DFT results

PET-OMat-S (machine-learned potential) run on alpha-lanthanum carbide, at 4 GPa finished: lowest zone-center optical phonon frequency (negative if imaginary) = 285.0 cm⁻¹